Relaxed structures from a DFT study of interstitial H near the interface of Al2O3 on In-terminated InAs(001)

They can include metastable forms and reference structures, such as a clean host or a free molecule. Learned potentials proposed many of the starting structures, and made any amorphous part.

A periodic cell (Al62As40H3In48O104, charge +1), relaxed in r2SCAN:
257
Lattice="12.2171 0 0 0 12.2171 0 -0.1269 -0.2775 28.9809" pbc="T T T"
In 2.672 0.099 0.366
In 11.951 9.074 0.448
In 8.909 6.187 0.534
In 6.281 8.795 0.536
In 6.156 2.974 0.689
In 9.279 11.84 0.732
As 4.425 7.313 1.576
As 1.649 4.589 1.707
As 1.469 10.536 1.828
As 10.824 1.398 1.928
As 4.365 1.488 1.892
H 2.64 5.74 1.921
As 10.586 7.506 2.038
As 7.4 10.658 2.01
As 7.527 4.636 2.113
In 3.175 8.972 3.194
In 9.154 3.013 3.355
In 9.038 9.111 3.446
In 5.913 -0.018 3.489
In 2.986 3.066 3.456
In 12.129 6.069 3.494
In 5.889 6.19 3.459
In 0.093 12.067 3.483
As 7.602 1.469 4.874
As 10.692 4.431 4.947
As 1.587 7.559 4.856
As 4.466 10.548 4.918
As 10.65 10.601 4.927
As 1.516 1.473 4.961
As 4.511 4.542 4.996
As 7.549 7.577 4.971
In 6.079 2.981 6.44
In 9.104 6.011 6.413
In -0.028 9.027 6.406
In 9.094 12.126 6.434
In 12.176 2.919 6.511
In 2.98 6.037 6.521
In 6.052 9.105 6.486
In 3.01 12.115 6.458
As 10.644 7.508 7.941
As 1.463 10.586 7.936
As 4.561 1.42 7.954
As 10.597 1.425 7.984
As 1.452 4.478 8.008
As 7.595 4.5 7.961
As 4.561 7.548 8.003
As 7.576 10.628 8
In 3.006 2.927 9.477
In 9.084 2.971 9.505
In 6.066 5.986 9.531
In 12.09 5.951 9.526
In 9.101 9.034 9.468
In 3.043 9.121 9.463
In 12.133 12.086 9.461
In 6.061 -0.065 9.551
As 1.514 7.509 10.859
As 1.435 1.408 10.983
As 4.548 4.398 11.016
As 7.605 7.507 11.035
As 10.627 10.567 10.977
As 7.574 1.491 11.067
As 10.585 4.42 11.108
As 4.503 10.645 11.052
In 2.966 5.971 12.407
In 0.039 9.027 12.37
In 9.12 -0.094 12.493
In 6.035 9.041 12.512
In 2.973 -0.012 12.576
In 12.115 2.83 12.591
In 9.107 6.01 12.643
In 6.025 2.934 12.676
As 4.395 7.528 13.912
As 10.84 7.527 13.912
As 7.5 10.689 13.944
As 1.454 4.446 13.976
As 1.419 10.596 13.979
As 10.662 1.249 14.204
As 4.473 1.404 14.236
As 7.471 4.556 14.222
In 9.202 9.169 15.158
In 8.778 2.608 15.39
In 3.191 3.299 15.533
In -0.001 5.947 15.523
In 2.937 9.153 15.52
In 5.716 6.021 15.642
H 8.215 7.734 15.636
In 12.006 11.683 15.726
In 5.896 11.884 15.736
O 7.204 1.338 16.026
O 4.74 10.101 16.133
O 10.992 9.916 16.26
O 4.009 5.02 16.521
O 10.852 5.122 16.722
O 6.376 7.547 16.945
O 1.38 6.703 16.981
O 3.768 7.708 17.123
O 1.182 0.067 17.226
Al 5.156 8.771 17.223
O 2.391 2.602 17.337
O 8.272 9.827 17.268
O 8.94 2.68 17.436
O 1.746 9.627 17.481
Al 3.025 6.106 17.592
O 9.73 7.74 17.581
Al 7.944 8.087 17.583
Al 9.784 5.963 17.733
Al 7.261 1.357 17.793
O 11.466 1.793 17.794
Al 10.736 9.198 17.843
Al 0.933 1.676 17.927
O 8.138 5.35 17.859
O 6.024 0.067 17.97
Al 1.325 8.068 18.113
Al 1.856 11.142 18.388
O 8.667 0.47 18.46
Al 8.652 10.961 18.538
Al 8.212 3.784 18.586
O 5.677 9.619 18.633
Al 9.989 1.763 18.71
O 6.726 2.79 18.747
O 10.414 10.659 18.799
O 11.992 8.447 18.897
O 3.421 11.492 18.932
Al 2.943 3.12 18.954
O 2.607 4.854 18.952
Al 5.094 11.237 19.018
O 2.433 7.33 19.274
O 7.567 7.723 19.316
O 5.499 5.128 19.436
O 10.055 5.924 19.472
O 1.603 2.111 19.597
O 9.221 3.064 19.872
Al 6.387 6.5 19.875
O 0.771 11.524 19.874
Al 5.787 3.543 20.049
O 8.016 10.242 19.974
O 4.232 2.625 20.082
Al 11.18 11.516 20.139
Al 6.563 9.151 20.207
O 10.621 0.946 20.307
O 0.246 6.168 20.335
Al 1.952 5.681 20.418
O 5.274 7.806 20.366
O 11.564 3.388 20.499
Al 11.139 5.033 20.516
Al 11.621 7.802 20.537
Al 3.561 7.906 20.502
Al 9.074 6.617 20.828
O 5.536 10.762 20.808
Al 0.857 2.79 21.038
O 9.885 8.168 20.957
O 7.474 6.066 21.227
O 2.963 9.404 21.195
Al 1.525 -0.067 21.407
Al 10.11 2.401 21.363
Al 8.916 9.732 21.436
O 3.104 6.514 21.479
O 10.58 10.556 21.513
O 3.278 0.066 21.619
O 5.94 1.074 21.623
Al 4.23 1.612 21.62
O 6.708 3.587 21.567
O 1.736 4.219 21.585
O 10.123 5.517 21.856
O 0.268 8.278 21.939
O 7.343 8.8 21.94
Al 4.061 10.63 21.939
O 0.837 1.4 22.117
O 8.784 1.672 22.34
Al 6.566 11.72 22.253
O 8.25 11.135 22.402
Al 1.65 9.302 22.482
O 0.842 10.919 22.454
Al 7.082 2.167 22.566
Al 7.105 5.144 22.699
O 3.86 2.667 22.921
Al 4.051 6.412 22.933
O 10.991 2.976 22.951
O 5.296 5.168 22.984
Al 11.416 10.756 23.068
O 4.826 7.924 23.203
O 5.277 11.047 23.222
Al 8.99 0.201 23.436
Al 1.511 4.587 23.358
O 0.121 5.599 23.407
Al 6.545 8.154 23.395
O 10.858 0.208 23.503
O 8.493 4.351 23.512
Al 12.069 1.691 23.644
Al 10.456 4.957 23.569
O 2.984 10.281 23.551
O 7.153 0.6 23.768
Al -0.015 7.418 23.76
O 1.756 8.157 23.801
Al 4.802 3.725 23.879
O 2.871 5.568 24.007
O 7.241 6.611 23.958
O 11.452 9.365 24.141
O 6.367 2.858 24.155
O 1.11 3.163 24.324
O 10.442 6.718 24.274
Al 4.093 11.302 24.459
Al 2.645 9.092 25.024
O 6.589 9.099 24.965
O 8.913 11.437 25.01
O 3.757 0.598 25.128
Al 8.386 3.656 25.113
O 0.616 0.921 25.244
Al 6.618 1.324 25.312
O 10.105 4.141 25.354
O 4.475 4.463 25.536
Al 7.457 10.524 25.518
Al 3.421 5.937 25.689
Al 7.301 6.396 25.744
O 0.309 7.516 25.651
O 3.522 7.719 25.802
O 4.176 10.103 25.768
O 8.204 2.029 25.896
Al 1.291 2.454 25.906
Al 11.951 9.265 25.857
O 1.422 10.099 25.924
Al 10.43 6.911 26.004
O 6.307 11.789 26.087
O 7.257 4.603 26.153
Al 5.179 8.436 26.157
Al 0.736 11.719 26.312
O 11.397 10.936 26.374
O 5.56 2.156 26.531
O 5.793 6.838 26.469
O 8.714 7.126 26.476
Al 4.001 1.343 26.648
Al 9.722 11.207 26.588
Al 5.678 3.954 26.706
Al 10.9 4.058 26.909
O 2.191 5.529 26.912
O 10.671 8.477 26.884
O 2.727 2.494 26.952
O 8.374 10.071 26.964
O 0.144 3.051 27.104
O 11.396 5.734 27.079
Al 0.754 6.619 27.122
Al 5.056 10.968 27.085
Al 8.678 1.822 27.609
O 9.682 0.331 27.732
Al 9.057 8.619 27.72
O 5.533 9.411 27.696
O 4.05 -0.033 27.813
O 1.003 0.271 27.906
O 9.97 2.957 27.938
H 9.122 5.116 28.052
O 4.952 4.053 28.317
In 2.827 4.125 28.374
O 0.955 7.695 28.421
In 11.584 1.578 28.498
O 7.454 1.552 28.766
O 8.012 7.81 28.928
O 10.046 9.839 28.896

A periodic cell (Al62As40H3In48O104, charge -1), relaxed in r2SCAN:
257
Lattice="12.2171 0 0 0 12.2171 0 -0.1269 -0.2775 28.9809" pbc="T T T"
In 2.705 0.239 0.352
In 11.94 9.085 0.517
In 6.276 3.004 0.623
In 6.249 8.707 0.567
In 8.971 6.221 0.656
In 9.157 11.891 0.675
H 1.933 5.602 1.605
As 4.329 7.252 1.584
As 1.491 10.61 1.802
As 10.727 1.382 1.94
As 4.365 1.649 1.873
As 1.021 4.411 1.867
As 7.31 10.666 1.998
As 7.557 4.631 2.183
As 10.608 7.556 2.189
In 3.105 8.96 3.195
In 5.806 0.025 3.448
In 2.797 3.196 3.384
In 8.979 9.162 3.443
In 9.15 3.024 3.453
In 5.835 6.158 3.452
In 0.055 12.087 3.465
In 12.077 5.956 3.631
As 7.526 1.46 4.888
As 1.491 7.606 4.904
As 4.402 10.566 4.917
As 10.595 10.645 4.944
As 1.471 1.498 4.964
As 4.413 4.547 4.99
As 7.473 7.606 4.966
As 10.547 4.467 5.136
In 9.038 -0.061 6.445
In 5.997 2.992 6.42
In 12.132 9.073 6.421
In 2.942 12.126 6.449
In 12.126 2.924 6.534
In 2.926 6.092 6.511
In 8.955 6.053 6.487
In 5.986 9.132 6.474
As 4.498 1.427 7.963
As 10.546 1.436 8.022
As 1.418 4.501 8.017
As 7.474 4.505 8.012
As 10.576 7.538 7.96
As 4.516 7.573 8.026
As 1.404 10.62 7.974
As 7.525 10.638 8.011
In 6.014 -0.048 9.544
In 2.962 2.949 9.477
In 9.025 2.994 9.504
In 12.041 5.972 9.51
In 2.994 9.144 9.464
In 9.05 9.057 9.481
In 12.082 12.109 9.49
In 5.983 6.004 9.567
As 1.467 7.525 10.865
As 1.397 1.431 11.002
As 10.58 10.579 11.005
As 7.531 1.5 11.079
As 4.487 4.405 11.056
As 10.543 4.437 11.111
As 7.559 7.52 11.052
As 4.465 10.66 11.065
In 2.907 5.987 12.416
In 0.009 9.05 12.377
In 9.078 -0.078 12.505
In 5.995 9.056 12.517
In 2.938 0.005 12.577
In 12.076 2.852 12.59
In 9.078 6.031 12.64
In 5.993 2.946 12.68
As 4.359 7.532 13.918
As 10.829 7.529 13.919
As 1.423 4.449 13.995
As 1.393 10.615 13.992
As 7.479 10.683 13.962
As 10.638 1.259 14.207
As 4.446 1.41 14.243
As 7.448 4.569 14.221
In 9.211 9.182 15.159
In 8.767 2.631 15.385
In 3.174 3.306 15.535
In -0.008 5.96 15.537
In 2.92 9.164 15.517
In 5.697 6.025 15.633
H 8.238 7.735 15.661
In 11.987 11.71 15.745
In 5.878 11.898 15.726
O 7.199 1.353 16.012
O 4.721 10.105 16.134
O 11.006 9.917 16.269
O 4.001 5.019 16.524
O 10.85 5.11 16.725
O 6.377 7.552 16.925
O 1.378 6.7 17.004
O 3.768 7.704 17.139
O 1.204 0.067 17.224
Al 5.153 8.769 17.213
O 2.382 2.611 17.342
O 8.305 9.822 17.259
O 8.949 2.682 17.432
O 1.75 9.622 17.48
Al 3.029 6.104 17.603
O 9.749 7.731 17.592
Al 7.955 8.081 17.559
Al 9.781 5.952 17.735
Al 7.26 1.361 17.776
O 11.464 1.746 17.772
O 8.134 5.341 17.845
Al 10.75 9.192 17.849
O 6.013 0.081 17.947
Al 0.935 1.671 17.931
Al 1.34 8.068 18.131
O 8.664 0.465 18.439
Al 1.867 11.137 18.383
Al 8.677 10.957 18.527
Al 8.214 3.779 18.586
O 5.718 9.627 18.599
Al 9.99 1.752 18.701
O 6.721 2.792 18.728
O 10.437 10.664 18.795
O 12.009 8.458 18.915
O 3.433 11.471 18.928
Al 2.934 3.121 18.965
O 2.61 4.857 18.96
Al 5.11 11.233 18.997
O 2.442 7.337 19.298
O 7.579 7.719 19.293
O 5.504 5.13 19.426
O 10.041 5.884 19.469
O 1.599 2.106 19.595
O 9.201 3.029 19.87
Al 6.402 6.499 19.86
O 0.794 11.513 19.873
Al 5.787 3.543 20.038
O 8.05 10.229 19.956
O 4.234 2.624 20.079
Al 11.204 11.507 20.145
Al 6.587 9.152 20.183
O 10.625 0.931 20.295
O 0.25 6.181 20.329
O 5.289 7.812 20.333
O 11.562 3.388 20.409
Al 1.954 5.681 20.429
Al 11.156 5.033 20.509
Al 3.581 7.894 20.53
Al 11.658 7.821 20.565
Al 9.094 6.608 20.83
O 5.563 10.771 20.76
Al 0.822 2.783 21.034
O 9.913 8.157 20.95
O 7.491 6.056 21.207
O 2.992 9.4 21.217
Al 1.563 -0.084 21.402
Al 10.101 2.381 21.35
Al 8.947 9.725 21.425
O 6.715 3.572 21.543
O 3.12 6.495 21.49
O 10.63 10.527 21.512
O 3.317 0.06 21.618
O 5.939 1.062 21.637
Al 4.238 1.626 21.635
O 1.709 4.215 21.57
O 10.155 5.528 21.856
O 7.372 8.797 21.917
Al 4.107 10.624 21.918
O 0.323 8.274 21.96
O 0.863 1.377 22.088
Al 6.618 11.713 22.236
O 8.787 1.661 22.351
O 8.305 11.142 22.363
Al 1.693 9.315 22.518
O 0.875 10.917 22.462
Al 7.085 2.161 22.566
Al 7.12 5.14 22.691
O 3.836 2.702 22.91
O 11.04 2.942 22.857
Al 4.07 6.396 22.949
O 5.319 5.16 22.974
O 4.854 7.913 23.148
Al 11.447 10.752 23.085
O 5.386 10.898 23.162
Al 1.516 4.57 23.354
O 0.147 5.613 23.409
Al 6.566 8.158 23.38
Al 9.002 0.185 23.459
O 10.876 0.203 23.493
O 8.511 4.324 23.464
Al 12.099 1.672 23.616
Al 10.478 4.989 23.573
O 3.044 10.342 23.579
O 7.165 0.545 23.759
Al 0.022 7.432 23.791
O 1.812 8.183 23.839
Al 4.802 3.732 23.894
O 7.283 6.618 23.928
O 2.895 5.524 24.003
O 6.35 2.829 24.124
O 11.513 9.36 24.157
O 1.064 3.132 24.269
O 10.461 6.73 24.28
Al 4.285 11.261 24.439
O 4.441 0.658 24.993
O 6.62 9.081 24.961
O 8.97 11.364 24.99
Al 8.43 3.597 25.059
Al 2.713 9.118 25.062
O 0.702 0.86 25.184
Al 6.497 1.265 25.269
O 10.158 4.092 25.27
O 4.557 4.497 25.545
Al 7.515 10.483 25.539
Al 3.409 5.904 25.712
Al 7.386 6.398 25.724
O 0.316 7.508 25.665
O 8.195 1.973 25.825
O 3.603 7.703 25.778
O 4.233 10.115 25.778
Al 1.298 2.432 25.857
Al 12.003 9.261 25.894
Al 10.483 6.938 26.019
O 1.476 10.104 25.966
O 7.368 4.61 26.07
Al 5.245 8.4 26.189
O 6.427 11.731 26.183
Al 0.759 11.729 26.348
O 11.438 10.928 26.371
O 5.905 6.835 26.49
O 8.772 7.126 26.491
Al 4.129 1.359 26.573
O 5.671 2.204 26.613
Al 9.763 11.165 26.597
O 2.806 2.412 26.669
Al 5.806 4.012 26.701
Al 10.918 4.032 26.848
O 2.176 5.527 26.878
O 10.701 8.498 26.907
O 0.126 2.992 27.032
O 11.402 5.706 27.048
O 8.417 10.032 26.976
Al 0.776 6.58 27.145
Al 5.119 10.951 27.121
Al 8.689 1.772 27.539
O 4.045 -0.031 27.716
O 9.713 0.31 27.698
O 5.537 9.375 27.728
Al 9.087 8.603 27.771
O 0.995 0.314 27.924
O 9.944 2.956 27.86
H 9.199 5.143 28.181
O 5.322 4.197 28.344
O 0.897 7.703 28.423
In 2.998 4.004 28.503
In 11.609 1.675 28.568
O 7.56 1.445 28.803
O 10.026 9.845 28.938
O 8.012 7.798 28.96

A periodic cell (Al62As40H3In48O104, charge +1), relaxed in r2SCAN:
257
Lattice="12.2171 0 0 0 12.2171 0 -0.1269 -0.2775 28.9809" pbc="T T T"
In 2.697 0.15 0.299
In 6.351 8.848 0.443
In 8.982 6.175 0.559
In 11.943 8.917 0.563
In 9.361 11.672 0.727
In 6.078 3.154 0.781
H 3.763 6.669 1.057
As 1.39 4.082 1.464
As 1.438 10.575 1.763
As 10.719 1.317 1.896
As 4.457 1.419 1.877
As 4.639 7.541 1.924
As 7.426 10.591 2.047
As 7.646 4.613 2.183
As 10.572 7.432 2.185
In 0.101 5.834 3.218
In 2.896 2.933 3.343
In 2.97 9.083 3.327
In 9.201 2.898 3.452
In 9.022 9.047 3.538
In 0.021 12.061 3.461
In 5.938 12.151 3.515
In 5.996 6 3.639
As 1.518 7.44 4.814
As 7.583 1.416 4.933
As 10.776 4.42 4.892
As 1.495 1.399 4.963
As 4.402 4.414 4.96
As 4.474 10.526 4.953
As 10.642 10.565 4.955
As 7.537 7.542 5.073
In 9.163 5.939 6.403
In 12.168 8.944 6.39
In 6.023 2.927 6.457
In 12.173 2.888 6.499
In 2.968 6.002 6.504
In 2.994 12.076 6.484
In 9.099 12.086 6.479
In 6.017 9.069 6.557
As 7.587 4.458 7.928
As 1.444 10.517 7.924
As 4.532 1.377 7.986
As 10.607 1.401 7.996
As 1.45 4.442 8.006
As 4.529 7.49 8.026
As 10.64 7.46 7.959
As 7.566 10.596 8.031
In 2.99 2.904 9.498
In 9.07 2.943 9.5
In 6.075 5.941 9.531
In 12.096 5.911 9.539
In 9.097 8.993 9.483
In 3.018 9.08 9.482
In 12.139 12.043 9.459
In 6.052 -0.092 9.578
As 1.501 7.473 10.884
As 1.428 1.373 10.99
As 4.549 4.367 11.023
As 7.601 7.47 11.04
As 10.625 10.537 10.977
As 7.565 1.476 11.073
As 10.572 4.392 11.107
As 4.488 10.612 11.055
In 2.97 5.939 12.421
In 0.03 9.005 12.388
In 9.122 -0.109 12.486
In 6.038 9.02 12.51
In 2.975 -0.032 12.59
In 12.111 2.81 12.591
In 6.019 2.912 12.698
In 9.108 5.986 12.659
As 4.391 7.519 13.903
As 10.835 7.507 13.928
As 7.491 10.687 13.928
As 1.458 4.412 13.987
As 1.414 10.583 13.985
As 10.653 1.241 14.197
As 7.458 4.549 14.234
As 4.473 1.379 14.256
In 9.195 9.172 15.144
In 8.773 2.6 15.389
In 0.014 5.926 15.531
In 2.942 9.145 15.52
In 3.195 3.276 15.562
In 5.696 6.027 15.648
H 8.164 7.76 15.605
In 12.009 11.703 15.726
In 5.907 11.86 15.76
O 7.209 1.319 16.029
O 4.755 10.078 16.12
O 10.982 9.94 16.235
O 4.009 5.007 16.525
O 10.823 5.12 16.694
O 1.392 6.679 16.983
O 6.371 7.53 16.978
O 3.771 7.694 17.094
O 1.176 0.057 17.233
Al 5.15 8.764 17.237
O 8.254 9.85 17.248
O 2.409 2.569 17.364
O 8.942 2.694 17.429
O 9.723 7.761 17.525
O 1.777 9.619 17.485
Al 3.037 6.09 17.618
Al 7.941 8.114 17.571
Al 9.789 5.984 17.719
Al 7.267 1.347 17.796
O 11.478 1.817 17.766
Al 10.746 9.209 17.812
O 8.153 5.366 17.925
O 6.046 0.047 17.99
Al 0.938 1.663 17.952
Al 1.362 8.053 18.108
O 8.692 0.48 18.446
Al 1.866 11.137 18.396
Al 8.646 10.97 18.531
Al 8.208 3.778 18.593
O 5.673 9.624 18.636
Al 10.007 1.778 18.69
O 6.726 2.779 18.736
O 12.003 8.432 18.834
O 10.41 10.648 18.796
O 3.434 11.518 18.91
Al 2.944 3.091 18.986
O 2.617 4.822 18.96
Al 5.098 11.238 19.055
O 2.483 7.293 19.253
O 7.604 7.728 19.306
O 5.491 5.11 19.397
O 10.144 6.033 19.444
O 1.589 2.108 19.627
Al 6.406 6.478 19.804
O 9.257 3.095 19.857
O 0.766 11.535 19.863
Al 5.777 3.531 20.033
O 7.985 10.27 19.961
O 4.224 2.623 20.128
Al 11.175 11.522 20.134
Al 6.555 9.14 20.205
O 10.644 0.967 20.28
O 0.298 6.165 20.314
O 5.288 7.773 20.311
Al 1.988 5.654 20.43
Al 11.582 7.765 20.44
O 11.588 3.419 20.526
Al 11.163 5.064 20.497
Al 3.581 7.885 20.517
Al 9.057 6.685 20.764
O 9.875 8.229 20.897
O 5.501 10.709 20.853
Al 0.875 2.813 21.084
O 2.922 9.382 21.135
O 7.492 6.039 21.157
Al 10.125 2.411 21.347
Al 1.5 -0.045 21.41
Al 8.899 9.759 21.415
O 6.751 3.571 21.506
O 3.113 6.5 21.504
O 10.534 10.613 21.522
O 3.249 0.073 21.602
O 5.962 1.041 21.552
O 1.8 4.216 21.623
Al 4.256 1.583 21.664
O 10.177 5.64 21.818
O 0.19 8.321 21.849
O 7.362 8.767 21.896
Al 3.998 10.604 21.966
O 0.812 1.417 22.149
O 8.797 1.656 22.298
Al 6.49 11.695 22.291
O 0.802 10.923 22.422
O 8.188 11.102 22.424
Al 7.093 2.14 22.497
Al 1.631 9.3 22.471
Al 7.138 5.114 22.631
Al 4.099 6.361 22.941
O 4.057 2.577 23.046
O 10.966 3.023 22.951
O 5.344 5.119 22.983
O 4.854 7.894 23.119
Al 11.396 10.796 23.07
Al 6.56 8.121 23.336
O 5.139 11.156 23.272
Al 8.973 0.195 23.401
O 8.603 4.428 23.406
Al 1.587 4.664 23.404
O 0.145 5.625 23.35
O 10.834 0.238 23.499
Al 10.468 4.948 23.508
Al 12.085 7.451 23.492
O 2.915 10.167 23.466
O 7.122 0.602 23.71
Al 12.027 1.743 23.67
O 1.55 8.102 23.771
O 7.262 6.594 23.899
Al 4.941 3.707 23.999
O 6.613 2.95 24.106
O 2.994 5.56 24.1
O 10.528 6.813 24.238
O 11.407 9.427 24.176
O 1.138 3.214 24.292
Al 3.837 11.225 24.474
O 6.575 9.084 24.891
Al 8.344 3.659 24.969
O 8.875 11.458 24.988
O 3.316 0.474 25.153
O 0.4 1.098 25.334
Al 6.732 1.258 25.289
O 10.079 4.238 25.326
Al 2.168 8.841 25.258
Al 7.454 10.479 25.472
O 4.659 4.388 25.651
Al 7.201 6.341 25.672
O 8.326 2.013 25.772
Al 3.762 5.982 25.795
O 3.477 7.784 25.753
O 4.204 10.155 25.798
O 1.321 10.381 25.846
Al 1.299 2.553 25.892
Al 10.302 6.861 25.947
Al 11.855 9.417 25.915
Al 5.091 8.528 26.003
O 7.299 4.603 26.1
O 0.795 8.006 26.127
O 6.383 11.778 26.095
O 5.599 6.816 26.239
O 5.465 2.025 26.258
O 8.611 7.093 26.419
Al 0.603 11.906 26.389
Al 3.906 1.288 26.523
O 11.261 11.056 26.547
Al 9.56 11.346 26.624
Al 10.968 4.139 26.832
O 10.631 8.413 26.773
O 2.733 2.501 26.928
Al 5.898 3.696 26.876
O 11.508 5.837 26.855
O 8.369 10.018 26.921
O 2.383 5.66 26.962
O 0.305 3.334 27.115
Al 5.1 10.987 27.061
Al 0.876 6.66 27.245
Al 8.679 2.018 27.532
O 5.559 9.386 27.642
Al 9.057 8.574 27.655
O 4.107 -0.001 27.795
O 9.087 0.31 27.846
O 10.16 2.901 27.87
O 0.972 0.443 27.99
O 7.178 2.719 28.095
H 9.426 5.145 28.112
O 4.892 4.042 28.35
In 2.797 4.143 28.318
In 11.961 2.096 28.849
O 0.872 7.237 28.859
O 8.011 7.726 28.865
O 10.056 9.667 28.901
